DFT results

Calculations on WMoAs2Br2 in P3m1 with r2SCAN+D3(BJ) yield a hole eff. mass (directional harmonic avg.) of 4.400 m_e.

With r²SCAN, we obtain for C3H6CrN2O6 in P21/m (remark: doubtful) a hole eff. mass (directional harmonic avg.) of 5.365 m_e.

With HSE, we obtain for BaBiAsO6 in P312 (remark: doubtful) a hole eff. mass (directional harmonic avg.) of 7.667 m_e.

With vdW-DF-cx, we obtain for SnC2O4 in C2/c (-0.5% biaxial strain in the (001) plane) (remark: doubtful) a hole eff. mass (directional harmonic avg.) of 1.386 m_e.

With mTASK, we obtain for delafossite ScCuO2 in R-3m (remark: doubtful) a hole eff. mass (directional harmonic avg.) of 1.046 m_e.

Calculations on AlIn2PAs2 in P3m1 with r²SCAN yield a hole eff. mass (directional harmonic avg.) of 0.175 m_e.

With GGA-PBEsol, we obtain for ordered Ta0.5Nb0.5N in Imm2 (-2% biaxial strain in the (001) plane) (remark: doubtful: the gap is so narrow that the bands may be inverted) a hole eff. mass (directional harmonic avg.) of 0.757 m_e.

Calculations on Sn2ZrS4Se2 in Cm (+2.4% uniaxial strain along [010]) with LAK (remark: doubtful) yield a hole eff. mass (directional harmonic avg.) of 1.100 m_e.

Calculations on C16H4Br4N4 in P-1 with HSEsol (remark: doubtful) yield a hole eff. mass (directional harmonic avg.) of 1.020 m_e.

Calculations on Be3Cd2Te5 in I-4m2 with GGA-PBEsol yield a hole eff. mass (directional harmonic avg.) of 0.258 m_e.

Calculations on SnPb4Se2Te3 in Imm2 (+4.5% biaxial strain in the (010) plane, other dimensions held) with r²SCAN yield a hole eff. mass (directional harmonic avg.) of 0.212 m_e, an E_strain of 27.15 meV/atom and an average in-plane normal stress (+ tensile, − compressive) of 2.660 GPa.

With mTASK, we obtain for Bi2Ge2O7 in C2/m a hole eff. mass (directional harmonic avg.) of 1.194 m_e and a median optical excitation energy of 8.714 eV.

Calculations on Nb2SrO6 in P-31m (-0.8% biaxial strain in the (0001) plane) with mBJ (remark: doubtful) yield a hole eff. mass (directional harmonic avg.) of 1.553 m_e.

With rVV10, we obtain for C18H4F4N4Se4 in P-1 (remark: doubtful) a hole eff. mass (directional harmonic avg.) of 2.431 m_e.

With GGA-PBEsol, we obtain for AgH2OCl in Pmma (+1% biaxial strain in the (001) plane) (remark: doubtful) a hole eff. mass (directional harmonic avg.) of 0.959 m_e.

With r²SCAN, we obtain for SnGe5SeTe5 in Pm (remark: doubtful) a hole eff. mass (directional harmonic avg.) of 0.229 m_e.

With GGA-PBEsol, we obtain for Hg2SiTe4 in P1 a hole eff. mass (directional harmonic avg.) of 0.582 m_e and an E − E(I-4 ordering) of 60.98 meV/atom.

In experiments on SiC (4H, P63mc), the hole mass is 1 m_e (300 K). With GGA-PBEsol, we obtain for 27R-SiC a hole eff. mass (directional harmonic avg.) of 0.622 m_e.

Calculations on C6F8O4 in P-1 (-3% uniaxial strain along [100]) with rVV10 (remark: doubtful) yield a hole eff. mass (directional harmonic avg.) of 7.800 m_e.

Calculations on GeCl3F3Si in C2/m with r2SCAN+D3(BJ) (remark: doubtful) yield a hole eff. mass (directional harmonic avg.) of 1.772 m_e.

Calculations on C4H15B11Br6Sn in P-1 with PBEsol+D3(BJ) (remark: doubtful) yield a hole eff. mass (directional harmonic avg.) of 2.841 m_e.

Calculations on C2H14F4O5TeZr in P-1 with r2SCAN+D3(BJ) (remark: doubtful) yield a hole eff. mass (directional harmonic avg.) of 7.415 m_e.

Calculations on IrN2 in P21/c (-2.25% biaxial strain in the (100) plane, other dimensions held) with TM yield a hole eff. mass (directional harmonic avg.) of 0.419 m_e.

Calculations on C26H18N4Ni in Cmc21 (at 3 GPa) with r²SCAN yield a hole eff. mass (directional harmonic avg.) of 2.291 m_e.